Task: estimate the optB88-vdW result for a Ga-on-Si substitution (GaSi) (9-fold site) in Rh6BaSi4 (space group P-6m2) (1 of 12 replaced) (remark: doubtful: it includes the strain energy of another functional's geometry).
Answer: ΔE_sub 0.86 eV

Q: What does HSE give for the Tl2CO3(001) surface (space group C2/m) (d_slab = 6.4 Å)?
A: The calculated lowest direct bandgap is 4.423 eV.

Q: What does HSE give for AlBiO3 (space group Pcca)?
A: The enthalpy of formation is -2.11 eV atom⁻¹.

Task: estimate the LDA result for a N-on-O substitution (NO) in HfMg2O4 (space group Fd-3m) (dopant: N, 12.5%).
Answer: total magnetic moment per cell 1 μ_B and highest spin magnetic moment among all atomic sites 0.653 μ_B

Task: estimate the mBEEF result for Ta3NbC5 (space group Cm).
Answer: electronic density of states near the Fermi level (within about 0.4 eV) 0.347 states/eV per atom

Q: What does HISS give for a La-on-Y substitution (LaY) (4-fold site) in Y3Si2 (space group P4/mbm) (1 of 18 replaced)?
A: The electronic density of states near the Fermi level (within about 0.4 eV) is 0.617 states/eV per atom.

Task: estimate the vdW-DF-cx result for ordered ZrSb0.5P0.5 (space group P63/mmc) (remark: doubtful: it includes the strain energy of another functional's geometry).
Answer: enthalpy of formation -1.22 eV atom⁻¹

Q: What does r²SCAN+D4 give for a S-on-P substitution (SP) (site 1 of 3) in In7N2P3As2 (space group P1) (1 of 6 replaced)?
A: The calculated HOMO-LUMO energy gap ΔEHL is 0.000 eV.

Q: What does r²SCAN give for Ti2HfN2 (space group Immm)?
A: The volume per atom is 12.3 Å³/atom.

Task: estimate the BLYP result for a W-on-vanadium substitution (W_{V}) in MoV2B6 (space group P6/mmm) (1 of 6 replaced).
Answer: electronic density of states near the Fermi level (within about 0.4 eV) 0.463 states/eV per atom

Task: estimate the r²SCAN+D3(BJ) result for a Cu-on-Zn substitution (CuZn) (site 4 of 5) in Zn5Mg3S5Se3 (space group Pm) (1 of 10 replaced) (remark: doubtful: the moment doesn't fit the electron count, so bands are partly filled on this k-mesh).
Answer: total magnetic moment per cell 0.778 μ_B and highest spin magnetic moment among all atomic sites 0.282 μ_B

Task: estimate the GGA-PBEsol result for Ag2V3TiZr6 (space group I4mm) (remark: doubtful).
Answer: density ρ 7.172 g/cc, average nearest-neighbor distance ⟨dNN⟩ 2.861 Å, lattice parameter along the a axis 4.572 Å, cell parameter along the c axis 21.35 Å, average distance between Ti and its 12 nearest neighbours 3.000 Å and average distance between V and its 12 nearest neighbours 2.972 Å

Task: estimate the r²SCAN result for the (110) surface of ThTlTe2Br (space group P21/m) (8.0 Å film).
Answer: electron affinity χ 4.01 eV

Q: What does GGA-PBEsol give for the AuMn2N(11-20) surface (space group R-3m) (d_slab = 7.2 Å)?
A: The work function Φ is 4.43 eV.

Q: What does r²SCAN give for a N-on-C substitution (NC) (site 4 of 4) in NbTaTi2C4 (space group Pmm2) (1 of 16 replaced)?
A: The lattice parameter along the a axis is 3.112 Å, the b-axis length is 4.401 Å, the cell parameter along the c axis is 6.221 Å, the average bond length at the dopant site (6 nearest neighbors) is 2.246 Å and the relative variation of the volume per atom is -0.276 %.

Q: What does HSE give for a Hg-on-Ga substitution (HgGa) in GaTi4C2S (space group P-6m2) (1 of 4 replaced)?
A: The ΔE_sub is 0.84 eV.

Task: estimate the r²SCAN result for Cd4Rh7PdBa4 (space group Cm).
Answer: enthalpy of formation -0.22 eV atom⁻¹

Task: estimate the r²SCAN+SOC result for the Nb8Ta(100) surface (space group I4/mmm) (d_slab = 14.7 Å).
Answer: work function Φ 3.56 eV

Task: estimate the TASK result for BeCuGaSe3 (space group Cm) (remark: doubtful).
Answer: harmonic average of the effective mass of holes over crystal directions 1.006 m0

Task: estimate the GGA-PBEsol result for the Cu2Pd3(001) surface (space group P4/mmm) (d_slab = 9.0 Å).
Answer: calculated Eg 0.00 eV

Task: estimate the r²SCAN+SOC result for Cu2Sn (space group P4/nmm) (remark: doubtful).
Answer: electronic density of states near the Fermi level (within about 0.4 eV) 0.306 states/eV per atom

Q: What does HSE give for B2 Mo0.5W0.5 (space group Pm-3m)?
A: The bulk elastic modulus is 311 GPa.

Q: What does r²SCAN give for V4AuAlB2 (space group Amm2)?
A: The lattice parameter along the a axis is 13.31 Å, the b-axis length is 2.961 Å, the cell parameter along the c axis is 5.131 Å, the density ρ is 7.378 g/cc, the average nearest-neighbor distance ⟨dNN⟩ is 2.239 Å and the average distance between Al and its 12 nearest neighbours is 2.843 Å.

Task: estimate the HSE result for ordered Hf1.75Ti0.25Ir (space group Cm) (two widely spaced dopants) (remark: doubtful: it includes the strain energy of another functional's geometry).
Answer: pair interaction energy (negative = attractive) -0.475 eV